{"compound": "two-atom system of uncharged Ge and Ba in free space", "system": "collision treated classically, repulsive wall only, lowest state found, as a function of relative translational energy", "method": "scalar-relativistic ωB97M-V", "remark": "not checked against measurements", "momentum transfer cross-section σmt at a collision energy of 100 eV [Å²]": 5.12, "momentum transfer cross-section σmt at a collision energy of 300 eV [Å²]": 3.13, "momentum transfer cross-section σmt at a collision energy of 1000 eV [Å²]": 1.72, "momentum transfer cross-section σmt at a collision energy of 3000 eV [Å²]": 0.901}
{"compound": "reaction Sc(Me-amd)Cp2(g) + 2 [AlI3]2(g) + 5 H2(g) → Al3Sc(s) + AlCp(g) + CpH(g) + CH3NCCH2(g) + HCN(g) + 12 HI(g)", "system": "Me-amd: N,N'-dimethylacetamidinate", "method": "r2SCAN+rVV10//rev-vdW-DF2", "remark": "this method missed its lab check, putting depositions too far uphill", "reaction energy without zero-point or thermal corrections [eV]": 21.14, "reaction free energy ΔG(T = 200 °C, pi = 1 bar for each gas) [eV]": 14.50, "reaction free energy ΔG(T = 300 °C, pi = 1 bar for each gas) [eV]": 13.30, "reaction free energy ΔG(T = 400 °C, pi = 1 bar for each gas) [eV]": 12.12}
{"compound": "In-Ga-Zn oxide (amorphous, 1:1:2 metal atomic ratio)", "system": "Ga atom (bonded to 4 O; 4.00 Å from the defect) at an O vacancy holding one H (charge +1; as H on metal; the missing O was bonded to 1 In and 2 Zn; nearest metals Zn at 1.8 Å, Zn at 1.9 Å, In at 2.8 Å, Zn at 2.8 Å and Zn at 3.3 Å)", "method": "DFT (r2SCAN)", "remark": "not checked against measurements; a learned potential made the glass; without the cell's charged background, about 0.2 eV higher per unit of positive charge; with the core hole its sign may differ", "Ga 1s binding energy shift in the initial-state approximation, relative to the Ga mean in the pristine film [eV]": 0.21, "initial-state contribution to the Ga 1s binding energy shift, referenced to the same atom with no defect present [eV]": 0.17}
{"compound": "aqueous cleavage of the In-O bond of In(OH)2(H2O)-OSn(OH)3 (a cluster model of an oxide of In, Ga, Zn or Sn, such as IGZO or ITO) by OH⁻", "system": "3 additional explicit water molecules, 1 M etchant, hydrolysis", "method": "ωB97M-V/SMD//B3LYP-D4", "remark": "this method missed its lab check; includes the metal's uptake of water; the metal may hold too few waters; forms with a further bridge, which can be much lower, were left out", "reactant complex (RC) electronic energy relative to infinitely separated reactants [kJ mol⁻¹]": -218.5, "classical barrier height for In–O bond rupture relative to separated reactants [kJ mol⁻¹]": -169.3, "electronic energy of the post-reaction complex with respect to the separated reactants [kJ mol⁻¹]": -179.0}
{"compound": "polar orthorhombic (Pca21) HfO2 with Ce on 6.25% of the cation sites", "system": "(111) growth plane, -1% biaxial strain, disorder represented by a single quasi-random Hf30Ce2O64 supercell", "method": "DFT-PBEsol", "remark": "not checked against measurements", "unit-cell edge length a [Å]": 5.220, "b-axis lattice parameter [Å]": 5.031, "c-axis lattice parameter [Å]": 5.060}
{"compound": "SiGe (F-43m) with P on 1.56% of the Ge sites (3.7×10²⁰ cm⁻³)", "system": "ordered alloy, periodic array of neutral dopants, at the undoped r2SCAN lattice, no spin-orbit coupling", "method": "LAK on r2SCAN geometries", "remark": "not checked against measurements", "Fermi velocity relative to that of the undoped band, corrected for supercell zone folding": 0.96, "unfolded-band spectral weight at kF [%]": 88, "proportion of the band's wavefunction weight on P sites at E = EF [%]": 4.7, "wavefunction weight of the undoped band on the replaced atom at kF [%]": 0.8}
{"compound": "SiH2F(a) → SiH2(a) + F(a) on the Si-terminated (111) face of TiSi2, Strukturbericht C54", "method": "rev-vdW-DF2", "remark": "not checked against measurements", "surface reaction energy ΔE, each adsorbate in its own cell [eV]": 0.09}
{"compound": "sapphire (Al2O3)", "system": "nearest-neighbor F(O)–Mg(Al) pair, most favourable atomic arrangement for each defect charge", "method": "hybrid DFT (HSE06)", "remark": "the pair may not be bound; not checked against measurements", "E(0/2−) - E_VBM [eV]": 7.99, "pressure coefficient of ε(0/-2) − EV [meV/GPa]": 21, "∂(E_CBM − ε(0/-2))/∂P [meV/GPa]": 30}
{"compound": "OH-terminated amorphous HfO2 (6.7 OH nm⁻²)", "system": "tetrakis(ethylmethylamido)hafnium adsorbed on a full inhibitor layer of acetylacetone (enol) (bound by Hacac + OH* → C5H7O2* + H2O; 3.3 per nm²), less one molecule per cell,, cell footprint 1.19 nm², gas pressure set to 10 Pa", "method": "transition-state theory on HSE06-D3(BJ)//r2SCAN+rVV10", "remark": "not checked against measurements; crowded by its periodic images; one patch of a glass that a learned potential made; with estimated vibrations", "log10 of the equilibrium site occupancy (fraction of sites) by the intact molecule at 250 °C, neglecting reactions": -7.6}
{"compound": "two-atom system of uncharged Nb and Bi in free space", "system": "ΔE = E_pair − ΣE_atom, lowest electronic state identified", "method": "scalar-relativistic ωB97M-V", "remark": "not checked against measurements; lacks spin-orbit coupling, which matters here", "interaction energy ΔE_int at 1.8 Å [eV]": 11.10, "interaction energy ΔE_int at 2 Å [eV]": 3.358, "interaction energy ΔE_int at 2.2 Å [eV]": -0.255, "interaction energy ΔE_int at 2.4 Å [eV]": -1.593}
{"compound": "the reaction HN(CH3)2* → N(CH3)2* + H* on Cu(111)", "method": "rev-vdW-DF2", "remark": "this method missed its lab check", "forward activation barrier from the adsorbed reactant [eV]": 1.60, "saddle-point energy with respect to the gaseous reactant [eV]": 0.72}
{"compound": "the gas-phase dissociation GaCl(NH3) → GaCl + NH3", "method": "PBE0-D3(BJ)//ωB97X-D3(BJ)", "remark": "not checked against measurements", "ΔE_diss(0 K) [eV]": 0.42}
{"compound": "otherwise clean Si(001)-2×1, with one Sb atom in the nearest like top site that isn't bonded to the site", "system": "reaction H* + H* → H2(g) (recombinative desorption) at the two atoms of one dimer (Si-H and Si-H), 2.36 nm² cell", "method": "transition-state theory on rev-vdW-DF2//r2SCAN+rVV10", "remark": "r2SCAN+rVV10 missed its lab check on barriers", "base-10 logarithm of the barrier-crossing rate constant in s⁻¹ at 400 °C": -4.2, "base-10 logarithm of the barrier-crossing rate constant in s⁻¹ at 600 °C": -0.1, "base-10 logarithm of the barrier-crossing rate constant in s⁻¹ at 800 °C": 2.4, "base-10 logarithm of the barrier-crossing rate constant in s⁻¹ at 1000 °C": 4.2}
{"compound": "hydroxylated monoclinic ZrO2(-111), with 4.5 bridging OH per nm², carrying the product of Mo(CO)6 → Mo(CO)5* + CO", "system": "reaction Mo(CO)5* + H2 → Mo(CO)4(H2)* + CO, cell footprint 1.33 nm², gas pressure set to 10 Pa", "method": "transition-state theory on optB88-vdW//r2SCAN+rVV10", "remark": "not checked against measurements; the ligand could probably leave far faster unaided", "log10 k_fwd (k_fwd in s⁻¹, adsorbed reactant) at 250 °C": 3.0}
{"compound": "zinc-blende-type GaN alloyed with Ca and Ge at cation fractions of 8.33% and 8.33%, respectively", "system": "fully relaxed, single Ga40Ca4Ge4N48 SQS", "method": "DFT-PBEsol", "remark": "not checked against measurements", "relative energy with respect to the wurtzite phase [meV per formula unit]": 3.0}
{"compound": "zircon-type HfSiO4", "system": "B(O) defect, under the most favourable growth conditions for the dopant, Δμ_B = -0.15 eV and Δμ_O = -4.37 eV relative to the elemental phases", "method": "r2SCAN with HSE06 band edges", "remark": "an unsure finite-size correction; not checked against measurements", "E_f(q = +5, EF = E_VBM) [eV]": -11.46, "E_f(q = +4, EF = E_VBM) [eV]": -8.07}
{"compound": "the reactant complex of the gas-phase ligand exchange Ir(EtCp)(chd) + AlCl3 → Ir(chd)Cl + Al(EtCp)Cl2", "system": "singlet; chd: 1,3-cyclohexadiene", "method": "ωB97X-D3(BJ)", "relative entropy at 298 K and 1 bar (vs. separated reactants) [J/(mol K)]": -175.5, "sum of Hirshfeld atomic charges Σq over the fragment from reactant 1 [e]": 0.32}
{"compound": "rock salt AlN with Sc on 33.3% of the cation sites", "system": "stress-free, one quasi-random Al32Sc16N48 cell", "method": "HSE06 on r2SCAN+rVV10 geometries", "remark": "not checked against measurements", "VBM position with the wurtzite VBM as zero, anion-aligned [eV]": 1.14, "conduction band minimum relative to that of the wurtzite phase, anion-aligned [eV]": -0.75}
{"compound": "clean Ge(001)-(2×1) apart from the reaction site", "system": "reaction BH2* → BH* + H* (decomposition of an adsorbed fragment; the group's H moves to a surface Ge atom that is bonded to its site, and its B atom bonds to a surface Ge atom that is bonded to its site) at neighbouring atoms of two dimers in one row (Ge-BH2 and Ge-H), A = 2.56 nm² per surface cell", "method": "RPBE//r2SCAN+rVV10", "remark": "r2SCAN+rVV10 missed its lab check on barriers; other bonds change too; the surface rearranged as it relaxed", "activation barrier from the start of the path [eV]": 1.40, "activation energy of the reverse reaction [eV]": 0.51}
{"compound": "gas-phase reaction Ru(TMM)(CO)2 + NH3 → RuH(NH2)(TMM)(CO)2", "system": "tmm: trimethylenemethane", "method": "PBE0-D3(BJ)//ωB97X-D3(BJ)", "remark": "the same calculation in ωB97M-V missed its lab check on transition metals' reaction enthalpies; a species has a lower, rearranged form", "ΔHr(T = 298 K) [kJ mol⁻¹]": 87.5}
{"compound": "decomposition of adsorbed CCHC(O)CCHC to adsorbed CCHC(C)O and adsorbed CHC on the Mo(110) surface", "method": "optB88-vdW//rev-vdW-DF2", "remark": "the same calculation in rev-vdW-DF2 missed its lab check", "forward activation barrier from the adsorbed reactant [eV]": 0.70}
{"compound": "gas-phase reaction V(SiH3)Cl3 → VCl3 + SiH3", "method": "CCSD(T)//PBE0-D3(BJ)", "remark": "not checked against measurements; the program warned about an electronic state", "enthalpy of bond dissociation at 298 K [kJ mol⁻¹]": 165.9}
{"compound": "SiI3N(C(CH3)(NCH3))(CH3)* → SiI2N(C(CH3)(NCH3))(CH3)* + I* on the Co/Si-terminated CoSi(100) surface", "method": "r2SCAN+rVV10//rev-vdW-DF2", "remark": "not checked against measurements; a lower, chelated state may have been missed; the slab's lower magnetic state isn't used", "surface reaction energy ΔE, each adsorbate in its own cell [eV]": -1.96}
{"compound": "Si", "space_group": "Fd-3m", "system": "under uniaxial tension along [111], all other stress components relaxed", "method": "DFT-PBEsol", "Cauchy stress at 1% tensile strain [GPa]": 1.74, "Cauchy stress at 2.5% tensile strain [GPa]": 4.29, "Cauchy stress at 5% tensile strain [GPa]": 8.33, "Cauchy stress at 7.5% tensile strain [GPa]": 12.0, "Cauchy stress at 10% tensile strain [GPa]": 15.2, "Cauchy stress at 12.5% tensile strain [GPa]": 17.7}
{"compound": "the gas-phase dissociative ionization e⁻ + NbF4(NHMe) → NbF4 + NHMe⁺ (rearranged) + 2 e⁻", "method": "B2GP-PLYP-D3(BJ)//ωB97X-D3(BJ)", "remark": "not checked against measurements", "0 K thermochemical limit for the reaction [eV]": 9.37}
{"compound": "single Bi atom adsorbed on suspended single-layer black phosphorus", "method": "hybrid DFT (HSE06)", "remark": "not checked against measurements", "binding energy of the free neutral atom to the sheet (positive if bound) [eV]": 0.32}
{"compound": "gaseous Sb(OH)3⁺", "system": "doublet, cation of: trihydroxoantimony", "method": "ωB97X-D3(BJ)", "distance from central Sb to ligand O [Å]": 1.892, "O–Sb–O angle [°]": 104}
{"compound": "bare anatase TiO2(101)", "system": "etch step (*Cl)2(*O)(*OH)TiCl2 → the surface without it + TiCl4(g) (TiCl4 leaving; once the site has reacted with 4 HCl), surface area of 1.16 nm² per cell", "method": "r2SCAN+rVV10", "remark": "the saddle covers only part of the step; the saddle may be that of another motion", "ZPE correction to Ea [eV]": 0.01}
{"compound": "In-Ga-Zn oxide (amorphous, 1:3:2 metal atomic ratio)", "system": "In atom (neighbours O at 2.09, 2.10, 2.22, 2.42 and 2.47 Å; nearest metal Zn at 3.14 Å; 2.26 Å from the defect) with the most spin in its sphere at an O vacancy (charge +1; the missing O was bonded to 1 In, 1 Ga and 1 Zn; nearest metals In at 2.3 Å, Zn at 2.3 Å, Ga at 2.6 Å, Zn at 3.2 Å and Ga at 3.6 Å)", "method": "LAK on r2SCAN geometries", "remark": "not checked against measurements; a learned potential made the glass; it may ionize in a larger cell; the isotropic part lacks core polarization; this form is never the stable one in HSE06", "isotropic hyperfine constant A_iso of ¹¹⁵In [MHz]": 2190, "¹¹⁵In A-tensor principal value (smallest by absolute value) [MHz]": 2130, "¹¹⁵In hyperfine interaction along the principal axis of second-strongest coupling [MHz]": 2133, "¹¹⁵In A-tensor principal value (largest by absolute value) [MHz]": 2307}
{"compound": "interstitial Ru in amorphous Hf2Si2O5N2", "system": "q = +2, ensemble mean over amorphous models, lowest-energy site in each", "method": "DFT (r2SCAN)", "remark": "this method missed its lab check; a learned potential made the glass", "separation of the ruthenium atom from its closest neighbor [Å]": 2.08}
{"compound": "tetragonal P42/nmc Hf0.5Zr0.5O2 with Ba substituting 3.12% of the cation sites and charge-compensating vacancies on 1.56% of the O sites", "system": "lattice-matched to the polar phase's (001) plane under 0% biaxial strain, own minimum-energy orientation, cation disorder from a single Zr16Hf15BaO63 SQS", "method": "DFT (LDA)", "remark": "not checked against measurements; the tetragonal cell is distorted, and is tetragonal only on average", "ε∞ (mean)": 5.33}
{"compound": "a Si dangling bond (backed by three O) near the interface of SiO2 on Si(001) (model 4)", "system": "3.8 Å into the amorphous SiO2 from interface 1, Fermi level at the VBM of Si, against H2 molecules", "method": "hybrid DFT (HSE06)", "remark": "one site in one model; not checked against measurements", "formation energy of the defect in charge state +1 relative to the same site passivated by hydrogen [eV]": 0.74, "formation energy of the defect in charge state 0 relative to the same site passivated by hydrogen [eV]": 2.00, "formation energy of the defect in charge state -1 relative to the same site passivated by hydrogen [eV]": 4.09}